Simulation summary

the coincidence interface of Si-terminated CoSi2(111) with Ti(0001), matched at 7:12 surface cells, rotated by 10.9°, Ti strained by -2.2% and -2.2%
functional: r2SCAN+rVV10
remark: not checked against measurements; an idealized interface; the partner has distorted; the interface was relaxed in a higher electronic state; its electronic or magnetic state is unsure
W_sep, cleavage plane in CoSi₂ behind its interfacial layer: 3.85 J/m²

coincidence interface of Si-terminated CoSi2(111) with β-Si3N4(0001), surface cell ratio 4:1, misorientation 0°, ε1 = -1.2% and ε2 = -1.2% in Si₃N₄
functional: PBEsol
remark: not checked against measurements; an idealized interface
W_sep, cleavage plane in CoSi₂ behind its interfacial layer: 3.26 J/m²